Computed values

Crystal, Case, Functional, Remark, Result
clean (110) surface of tungsten, "C atom (bonded to 3 C and Ru; one of 3 alike) of intact adsorbed (2,4-dimethylpentadienyl)(ethylcyclopentadienyl)ruthenium, coverage = 0.88/nm2", r2SCAN+rVV10, "partly dissociated, with a bond stretched by over 18%", shortest C–C bond length 1.43 Å; d_max(C–C) 1.51 Å; interatomic distance between bonded C and Ru atoms 2.25 Å; height above the topmost non-hydrogen atom of the adsorbate-free surface 3.0 Å
clean (0001) surface of ruthenium, "C atom (bonded to 3 C and Ru; one of 3 alike) of intact adsorbed (2,4-dimethylpentadienyl)(ethylcyclopentadienyl)ruthenium, coverage = 0.99/nm2", r2SCAN+rVV10, "partly dissociated, with a bond stretched by over 18%", shortest C–C bond length 1.42 Å; d_max(C–C) 1.51 Å; interatomic distance between bonded C and Ru atoms 2.22 Å; height above the topmost non-hydrogen atom of the adsorbate-free surface 3.2 Å
hydroxylated (0001) surface of α-Al2O3 with a bridging OH density of 15.3 nm⁻², "C atom (in C8H10O2Ru; bonded to 3 C and Ru; one of 2 alike) of the adsorbed product of the step Ru(dmbd)(CO)3 → Ru(dmbd)(CO)2* + CO (dmbd = 2,3-dimethylbutadiene), coverage = 0.73/nm2", r2SCAN+rVV10, the product may have lower forms, shortest C–C bond length 1.43 Å; d_max(C–C) 1.50 Å; interatomic distance between bonded C and Ru atoms 2.16 Å; height above the topmost non-hydrogen atom of the adsorbate-free surface 4.0 Å
gaseous trimethoxo(pentamethylcyclopentadienyl)titanium (Ti(C5Me5)(OMe)3), "C atom (bonded to 3 C and Ti; one of 5 alike), free molecule", r2SCAN+rVV10, -, shortest C–C bond length 1.42 Å; d_max(C–C) 1.49 Å; interatomic distance between bonded C and Ti atoms 2.36 Å